DFT (r2SCAN) gives RbLiSnCl6 [P312] (at 1 GPa) a dilatation ΔV/V of -5.776 %. DFT (r2SCAN) predicts that V2CGe [P63/mmc] (at 3 GPa) has a dilatation ΔV/V of -1.465 %.